First-principles data

InGaZnO₄ in the amorphous phase, Ga atom (bonded to 4 O; 2.84 Å from the defect) at interstitial H (charge +1; as a hydroxyl; nearest metals Ga at 2.5 Å, In at 2.6 Å, In at 2.8 Å, Zn at 2.8 Å and Ga at 2.8 Å)
functional: DFT-r2SCAN
remark: such values missed their lab check; a learned potential made the glass; the sign means little, as η is near 1
quadrupole coupling C_Q of ⁷¹Ga: 18.8 MHz
field-gradient asymmetry η: 0.97